TiRu(111) (Pm-3m) grown on nickel(111) (Fm-3m)
functional: r2SCAN+rVV10
separation work: 4.30 J/m2
d_min (film–substrate): 2.46 Å
Φ(TiRu) − Φ(Ni): -0.76 eV

InGa3N4(010) (Cm) [wurtzite (11-20)] grown on zinc oxide (11-20) (P63mc)
functional: r2SCAN+rVV10
separation work: 3.34 J/m2
d_min (film–substrate): 1.93 Å
interface dipole potential step ΔV: -0.04 eV

zirconium silicate (100) (zircon type)/palladium(001) interface
functional: r2SCAN+rVV10
film–substrate separation: 1.85 Å

indium antimonide (110) (F-43m) on top of InGaSb2(112) (P-4m2) [zincblende (110)], lattice match 2
functional: HSE06 hybrid DFT
remark: not checked against measurements
valence-band edge of InSb above that of InGaSb2: -0.07 eV
conduction-band edge of InSb above that of InGaSb2: -0.10 eV

AlInAs2(100) (P-4m2) [zincblende (110)] on top of InGaAs2(112) (P-4m2) [zincblende (110)], lattice match 3
functional: r2SCAN+rVV10 with dielectric-dependent hybrid r2SCAN band edges
remark: not checked against measurements
valence-band edge of AlInAs2 above that of InGaAs2: -0.30 eV
conduction-band edge of AlInAs2 above that of InGaAs2: 0.70 eV

Zr substituting for Ni at the NiSi(100)/Si(111) interface, 1.3×10¹⁴ cm⁻²
functional: r2SCAN meta-GGA
remark: another sort of site lies lower; the contact is strongly strained; an idealized interface; this method failed its lab check
energy change on moving from the main interface site to an interstitial site in the bulk of silicon: 2.39 eV
energy change on moving the impurity from the main interface site to the Ni site in the first atomic layer of NiSi: 0.49 eV
energy for Si-site substitution in the second NiSi atomic layer with respect to the main interfacial site: -0.55 eV
energy to move the impurity from the main interface site to the Ni site in the fourth atomic layer of NiSi: 0.00 eV
relative energy (Ni site in bulk-like NiSi vs. main interface site): 1.24 eV
relative energy (Si site in bulk-like NiSi vs. main interface site): 0.82 eV

a-Ga0.8B0.2O1.09N0.27 gate dielectric on 4H-SiC
functional: dielectric-dependent PBE0
remark: a learned potential made the glass
calculated Eg of the dielectric: 4.324 eV

Al/Si junction, Al(001) on Si(001), with substitutional Ge on the Si site at the interface, 1.69×10¹⁴ cm⁻²
functional: HSE06 hybrid DFT
remark: the contact is strongly strained; an idealized interface; the same calculation in r2SCAN failed its lab check
energy change on moving the impurity from bulk silicon to the interface: -0.18 eV

tin dioxide (101) (rutile type)/lead(001) interface
functional: r2SCAN+rVV10 with HSE06 band edges
electron barrier height: -0.26 eV

molybdenum sesquisulfide contact to AlGaN2(0001)
functional: r2SCAN with HSE06 band edges
remark: this method failed its lab check
electron barrier height: 1.24 eV
hole barrier height: 2.94 eV

InAlAs (56.25% In)/In0.0625Al0.9375As0.5625Sb0.4375 heterojunction on a (001) InP substrate
functional: HSE06 + spin-orbit coupling
conduction-band edge of In0.0625Al0.9375As0.5625Sb0.4375 above that of In0.5625Al0.4375As: 0.470 eV
valence-band edge of In0.5625Al0.4375As above that of In0.0625Al0.9375As0.5625Sb0.4375: -0.230 eV
calculated Eg(In0.5625Al0.4375As): 1.293 eV
calculated Eg(In0.0625Al0.9375As0.5625Sb0.4375): 1.533 eV

Sc5Si3 contact to silicon(111), with segregated W
functional: r2SCAN meta-GGA
interfacial energy per unit area (γ_int): 0.47 J/m2